{"formula": "AsInO6Si", "sg": "P-31c, #163", "xc": "HSE06", "computed lowest direct bandgap [eV]": 4.98, "computed band gap with SOC [eV]": 4.77, "mass per unit volume [g cm⁻³]": 5.85, "ΔE vs. competing phases [meV atom⁻¹]": 35}
{"formula": "LuMnP", "sg": "Pnma", "xc": "r2SCAN", "enthalpy of formation [eV per atom]": -1.0}
{"formula": "HgRh5Sn6", "sg": "P4/mmm, #123", "xc": "r2SCAN", "enthalpy of formation [eV per atom]": -0.2}
{"formula": "Ag2Hg2LiMg2S10Tl3", "sg": "C222, #21", "xc": "r2SCAN", "mass per unit volume [g cm⁻³]": 5.39, "ΔE vs. competing phases [meV atom⁻¹]": 23, "cohesive energy [eV per atom]": 2.98}
{"formula": "ordered ZrGe0.5Si0.5Se", "sg": "P-4m2, #115", "xc": "r2SCAN", "bulk modulus K [GPa]": 109}
{"formula": "OsRu3Si2Zr2", "sg": "Pn-3m, #224", "xc": "r2SCAN", "shear modulus [GPa]": 112, "elastic modulus (E) [GPa]": 292}
{"formula": "BiO8TaTh2", "sg": "I-42m, #121", "xc": "HSE06", "computed lowest direct bandgap [eV]": 4.84}
{"formula": "Ge9Pt17", "sg": "Cm, #8", "xc": "r2SCAN", "enthalpy of formation [eV per atom]": -0.4}
{"formula": "Hf2Nb3Si4", "sg": "Pnma, #62", "xc": "r2SCAN", "shear modulus [GPa]": 112, "elastic modulus (E) [GPa]": 280}
{"formula": "NTi2Zn(001)", "sg": "Cmcm, #63", "xc": "r2SCAN", "surface energy σ [J/m^2]": 1.8}
{"formula": "In8Se22W7", "sg": "P-6, #174", "xc": "r2SCAN", "enthalpy of formation [eV per atom]": -0.6}
{"formula": "Cu4Mg3O8Te", "sg": "R-3m, #166", "xc": "HSE06", "enthalpy of formation [eV per atom]": -1.5}
{"formula": "NaCaSbO4", "sg": "P21/c", "case": "(011) surface", "xc": "r2SCAN", "surface energy σ [J/m^2]": 0.9}
{"formula": "CrSiTb(101)", "sg": "Pnma, #62", "xc": "r2SCAN", "surface energy σ [J/m^2]": 1.3}
{"formula": "VFeB6", "sg": "P63/mmc", "xc": "r2SCAN", "mass per unit volume [g cm⁻³]": 4.30, "ΔE vs. competing phases [meV atom⁻¹]": 200, "cohesive energy [eV per atom]": 5.97, "D(E_F) [per eV per atom]": 0.20}
{"formula": "Br3InTl", "sg": "P21/c, #14", "xc": "HSE06", "computed lowest direct bandgap [eV]": 3.63, "computed band gap with SOC [eV]": 3.48}